α-quartz SiO2 [P3221], B on Si's site next to Mg on Si's site
functional: r²SCAN
remark: the host may rearrange around B_Si–Mg_Si(+2)
(0/2+) defect level above the top of the valence band: -0.55 eV

m-zirconium oxide, complex of carbon at the oxygen position and tantalum at the zirconium position
functional: PBE0
metastable (+/2+) defect level above the top of the valence band: 3.11 eV